Simulation summary

Within rev-vdW-DF2, the reaction Ta((CH3)3CN)(N(CH3)2)3(NH2)* + H* → Ta((CH3)3CN)(N(CH3)2)2(NH2)* + HN(CH3)2* on N-terminated ε-TaN(10-11) (remark: this method missed its lab check; only an estimate, as no saddle converged; further bonds break past the saddle) is found to have a ΔE‡ from the separately adsorbed reactants of 1.98 eV. F-43m 3C-SiC with 1.56% Tl occupancy of the C site (7.6×10²⁰ cm⁻³) (periodic array of neutral dopants, at the undoped r2SCAN lattice, no spin-orbit coupling) was studied in LAK on r2SCAN geometries (remark: not checked against measurements), where its theoretical average energy above EV of the second-lowest minority-spin defect band in the gap equals 2.00 eV, its theoretical E_bottom of the second-lowest minority-spin in-gap impurity band measured from the VBM equals 1.84 eV, its theoretical second-lowest minority-spin in-gap impurity band, top above E_VBM equals 2.19 eV, its fractional occupancy of the second-lowest impurity band in the band gap, minority spin equals 50 %, its thallium fraction of the 2nd-lowest minority-spin impurity band in the gap equals 31 % and its fraction of the second-lowest minority-spin in-gap impurity band localized on the neighbors of Tl equals 26 %. The Fe_{Si} defect in zinc-blende SiGe (space group F-43m, no. 216) (an ordered alloy, charge -1, spin 5/2, about Td symmetry, nucleus: Si with 4 Ge at 2.39 to 2.40 Å, 3.93 Å from the atom with the most spin, mean of 12 alike) was studied in HSE06 (remark: the ground state is unsure; the isotropic part lacks core polarization), where its Fermi-contact hyperfine coupling a for silicon-29 equals -4.13 MHz and its anisotropic ²⁹Si hyperfine constant b (A∥ = a + 2b) equals -0.72 MHz. Within LC-ωPBE-D3(BJ)/SMD//B3LYP-D4, bond-breaking attack by aqueous F⁻ on the Si–O bond of the Ga-silicate model cluster Si(OH)3–OGa(OH)2(H2O) (3 further explicit waters, etchant at 1 mol/L, associative path) (remark: this method missed its lab check; the change with temperature is unreliable; a lower path may exist; the metal has fewer neighbors than in many solids, so may react far more easily than its film; the metal may hold too few waters; forms with a further bridge, which can be much lower, were left out) is found to have a log₁₀(k_TST/s⁻¹) per bond (80 °C, [etchant] = 1 M) of 2.5. Within r2SCAN on PBEsol geometries, sulfur atoms randomly occupying aluminum lattice sites in Al3Sc (space group Pm-3m, no. 221) (2.9 per 100 lattice sites, or 4% of the Al sites) is found to have a rough proportion of the projected density of states (PDOS) at the Fermi energy due to scandium of 67 %, a rough proportion of the projected density of states (PDOS) at the Fermi energy due to aluminum of 30 % and a rough proportion of the projected density of states (PDOS) at the Fermi energy due to sulfur of 3 %. Within rev-vdW-DF2, HCOO adsorbed on the Ru(0001) surface precovered with 4.9 × 10^14 C2H5/cm² (1.02 nm² cell) (remark: this method missed its lab check on clean surfaces; the layer has a lower arrangement that the search missed; the search may have missed a lower arrangement of the layer) is found to have a formation energy w.r.t. H2O(g) + CH4(g) + H2(g) of 0.48 eV and a shift in adsorption energy vs. the clean surface (positive if weaker) of -0.19 eV. The reaction H* + Br* → HBr(g) (recombinative desorption) at the two atoms of one dimer (Ge-H and Sn-Br) on otherwise H-passivated Ge(001)-2×1 surface (2.56 nm² cell) was studied in HSE06-D3(BJ)//r2SCAN+rVV10 (remark: r2SCAN+rVV10 missed its lab check on barriers; no saddle was found), where its activation energy barrier (Ea) equals 2.17 eV. H3PO4-mediated Si–O bond scission in the SiO2 model cluster Si(OH)F2-OSiH3 in water (6 further explicit waters, etchant at 1 mol/L, associative path) was studied in LC-ωPBE-D3(BJ)/SMD//B3LYP-D4 (remark: this method missed its lab check; in ωB97M-V/SMD it lies below a neighboring minimum, so is no barrier from that side), where its ΔG‡(TS2, H transfer) measured from the separated reactants at 25 °C equals 46.8 kJ mol⁻¹ and its free energy of the third transition state (Si-O bond breaking) with respect to the isolated reactants at 25 °C equals 53.6 kJ mol⁻¹. Within HISS, oxygen-vacancy–hydrogen complex near the interface of an amorphous ZrO2 film on amorphous Al2O3 (5.4 Å into the amorphous ZrO2 from interface 1) (remark: one site in one model; not checked against measurements) is found to have a binding energy with respect to atomic H (positive = exothermic binding), q = +1 → +1 of 3.43 eV. Within HSE06, interstitial carbon near the 4H-SiC(1-100)/SiO2 interface (1.1 Å into the amorphous SiO2 from interface 1, bonded to 1 C + 1 O at charge +2, bonded to 1 O + 2 Si at charge -2) (remark: one site in one model; includes a wider rearrangement of the stack; its rebonding leaves an atom further out short of a bond; the defect moves or rebonds away from this site; its depth differs with its charge; this method missed its lab check) is found to have an effective correlation energy U (negative for negative-U behavior), charge state +1 of 0.66 eV and an effective correlation energy U (negative for negative-U behavior), charge state 0 of 0.93 eV. the reaction NiCp(NO)* → Ni(NO)* + (Cp)* on Al/Ni-terminated NiAl(110) precovered with 10.7 H per nm² (0.94 nm² cell) was studied in RPBE//rev-vdW-DF2 (remark: the barrier may be too high, as the path starts above the reactants' lowest state; the saddle has no imaginary mode on a rigid slab; the layer rearranges into a higher form than its reference, and a lower one may exist; the clean surface was searched harder than the layer), where its transition-state energy relative to that on the clean surface, both referenced to the gas phase equals 1.83 eV. Within r2SCAN on HSE06 geometries, Al on Zr's site next to C on O's site in monoclinic ZrO2 (space group P21/c) (charge 0, spin 1/2, on the O site with 3 Zr at a mean 2.09 Å, about C1 symmetry, nucleus: O with 4 Zr at 2.12 to 2.37 Å, 2.84 Å from the atom with the most spin) (remark: this charge is never the stable one) is found to have a ¹⁷O NQCC of -1.09 MHz and a local spin population from Voronoi analysis of 0.019 electrons. Within RPBE-D3//r2SCAN+rVV10, Si2Cl6 adsorbed on amorphous HfO2 (F: 6.7 nm⁻²) (coverage 0.84 per nm², intact) (remark: not checked against measurements; one small patch, and a learned potential made the glass; the surface is metastable, as it has a lower form; at best metastable, as a reacted form is lower in r2SCAN+rVV10) is found to have an energy of adsorption, negative when adsorption is favorable of -0.68 eV. SrTiO3 (111) (space group Pm-3m, no. 221) (cubic perovskite structure, 15.8 Å slab, with a stepped cut in a cell of 5.52 × 9.57 Å, for the Sr atom 0.27 Å below the outermost atom) was studied in r2SCAN (remark: in r2SCAN the structure is unstable, or nearly so, even before it's strained; may depend on the slab's thickness), where its partial charge from Bader analysis equals 1.65 e and its minimum Sr-O distance equals 2.456 Å. antimony-doped c-SrTiO3 (Pm-3m) (Sb on 6.25% of Ti sites, 1.0×10²¹ Sb atoms per cm³) (periodic array of neutral dopants, at the undoped r2SCAN lattice, no spin-orbit coupling) was studied in r2SCAN (remark: the same calculation in HSE06 missed its lab check; forms that distort the whole host were lower), where its theoretical band gap change of the undoped host at the same electron concentration in a jellium background equals 0.088 eV, its optical mass of the pristine host at the same free-electron density with compensating jellium equals 0.740 m0 and its unscreened plasma frequency of the undoped host with the same number of electrons in a jellium background equals 1.40 eV. A Ga atom (bonded to 4 O; 3.51 Å from the defect) at interstitial H (charge +1; as a hydroxyl; nearest metals Ga at 2.4 Å, Ga at 2.5 Å, Ga at 3.0 Å, Ga at 3.1 Å and Ga at 3.2 Å) in amorphous Ga2O3 (a-Ga2O3) was studied in r2SCAN (remark: not checked against measurements; a learned potential made the glass; without the cell's charged background, about 0.2 eV higher per unit of positive charge; with the core hole its sign may differ), where its initial-state Ga 1s core-level shift (CLS) from the mean Ga binding energy in the defect-free film equals -0.01 eV and its initial-state Ga 1s core-level binding energy shift relative to the same atom in the defect-free structure equals 0.13 eV.